Simulation summary

Q: What does DFT-HSE06 give for a (100)-oriented ThRuSi3 surface [I4mm] (8.4 Å slab) (remark: doubtful: it includes the strain energy of another functional's geometry)?
A: The surface energy per unit area is 1.6 J/m2.

Q: What does DFT-HSE06 give for the (10-10) surface of Sc3Pd2Al3Si [P-62m] (12.2 Å film) (remark: doubtful: it includes the strain energy of another functional's geometry)?
A: The surface energy per unit area is 1.6 J/m2.

Task: estimate the DFT-HSE06 result for a (001)-oriented HfTi4C2N3 surface [C2/m] (9.7 Å slab) (remark: doubtful: it includes the strain energy of another functional's geometry).
Answer: surface energy per unit area 2.5 J/m2

Task: estimate the DFT-PBEsol result for a (110)-oriented W8Mo surface [I4/mmm] (20.0 Å slab).
Answer: surface energy per unit area 3.6 J/m2

Task: estimate the DFT-PBEsol result for a (010)-oriented Ba2CaTaO6 surface [C2/m] (8.9 Å slab).
Answer: surface energy per unit area 1.0 J/m2

Task: estimate the DFT-HSE06 result for a (110)-oriented MgNi2H3 surface [Cmce] (6.0 Å slab) (remark: doubtful: it includes the strain energy of another functional's geometry).
Answer: surface energy per unit area 1.0 J/m2

Q: What does WC give for the (100) surface of CuGa2AsTe2 [I-4m2] (10.4 Å film) (remark: doubtful: it includes the strain energy of another functional's geometry)?
A: The surface energy per unit area is 0.6 J/m2.

Task: estimate the DFT-HSE06 result for a (001)-oriented Sr3Au2Sn2 surface [C2/m] (15.1 Å slab) (remark: doubtful: it includes the strain energy of another functional's geometry).
Answer: surface energy per unit area 0.7 J/m2

Q: What does r²SCAN+SOC give for the (100) surface of Hf4NbC5 [I4/m] (3.6 Å film) (remark: doubtful: it includes the strain energy of another functional's geometry)?
A: The surface energy per unit area is 2.8 J/m2.

Task: estimate the DFT-PBEsol result for the (010) surface of AgSn2As3 [Cc] (12.8 Å film).
Answer: surface energy per unit area 0.5 J/m2

Q: What does DFT-r2SCAN give for the (10-10) surface of Zr6GeSb2 [P-62m] (6.5 Å film)?
A: The surface energy per unit area is 1.6 J/m2.

Task: estimate the DFT-r2SCAN result for a (101)-oriented Ti5Rh4Pt surface [P4/mmm] (11.4 Å slab).
Answer: surface energy per unit area 2.2 J/m2